Computed values

Ga4Al3N3P4 [#8], C_N defect (next to 4 Al), 1 out of 9 by r2SCAN+D3(BJ)-ATM (remark: doubtful) → total spin moment per cell 0.000 Bohr magnetons, largest local magnetic moment (spin contribution) 0.000 Bohr magnetons
V2Pt9Au [P4/mmm], neutral Pt vacancy (site 3 of 4), 24-atom cell, from the pure elements by r²SCAN (remark: doubtful: it includes the strain energy of another functional's geometry) → formation energy E_f 1.4 eV
LiFeSn2O6 [C2/c] by PBEsol (remark: not the ground state) → total magnetic moment per atom 0.5 μB/atom
RuPt2 [#139] by PBEsol → cell volume per atom 14 Å^3/atom
Fe2Ni5(11-20) surface [#166], slab thickness = 6.1 Å by r²SCAN → total magnetic moment per atom 1.4 μB/atom
Al4Si4Te3Se [Pm] by rev-vdW-DF2 → bulk modulus 33 GPa
Ni6BSn2(1 1 1) surface [#225], slab thickness = 4.3 Å by r²SCAN → E_vac − EF 4.8 eV
Ti3SiO8 [#6], Si_Ti^{0} defect (site 1 of 3), calculated in a cell of 24 atoms by HSE06 → calculated largest spacing between adjacent energy levels near the Fermi level 4.720 eV, calculated occupied-unoccupied gap 4.720 eV
CoSe2 [C2/m], (001) surface, 8.0 Å film by HSE03 → E_vac − EF 5.1 eV
Sc2O(0 0 1) surface [#141], slab thickness = 12.0 Å by r²SCAN → E_surf 1.2 J/m^2
Mo6IrCu [#200], V_Ir^{0} defect, supercell size: 32 atoms, reference: pure elements by HSE06 (remark: doubtful: it includes the strain energy of another functional's geometry) → formation energy E_f 3.7 eV
Pb3SnS2Se2 [Cmmm], neutral Se vacancy, 32-atom cell, from the pure elements by HSE06 (remark: doubtful: it includes the strain energy of another functional's geometry) → formation energy E_f 2.2 eV
Heusler HfPd2Sn(1 1 0) surface [#225], slab thickness = 9.2 Å by MACE-MPA-0 (machine-learned potential) → E_surf 1.1 J/m^2
alpha-RhBi2(0 0 1) surface, slab thickness = 12.3 Å by r²SCAN → N(E) within ~0.2 eV of EF 0.487 states/eV per atom
ordered Mg0.25Hg0.25Zn0.25Cd0.25S [#8] by PBEsol → average distance from Hg to its 4 nearest neighbors 2.550 Å, average distance from Mg to its 4 nearest neighbors 2.435 Å
Zr2V3Ru [P63/mmc], (10-10) surface, 13.6 Å film by HSE06 → calculated E_gap 0.0 eV
MnAg4Pt4 [#8] by PET-OMat-S (machine-learned potential) → cell volume per atom 16 Å^3/atom
RaCdSbF [P4/nmm], neutral F vacancy, 32-atom cell by TASK (remark: doubtful: the moment doesn't fit the electron count, so bands are partly filled on this k-mesh) → total spin moment per cell 0.505 Bohr magnetons, largest local magnetic moment (spin contribution) 0.017 Bohr magnetons
Rh6Zn5B(0 1 0) surface [#71], slab thickness = 8.9 Å by r2SCAN+SOC (remark: doubtful: it includes the strain energy of another functional's geometry) → E_surf 1.9 J/m^2
C15 TiCo2 [#227], Ce_Ti defect, 1 out of 8 by LDA → N(E) within ~0.4 eV of EF 1.361 states/eV per atom
MnAs2F12 [P-1], sheet, 2 layers by rVV10 → cleavage energy 0.2 J/m^2
IrSnSe [#14] by LMBJ → calculated largest spacing between adjacent energy levels near the Fermi level 0.579 eV, calculated occupied-unoccupied gap 0.579 eV
VNCl4 [P-1], neutral N vacancy, 36-atom cell, from the pure elements by rVV10 → formation energy E_f -1.4 eV
LaAsTe [Pnma] by HSE06 → calculated E_gap 0.4 eV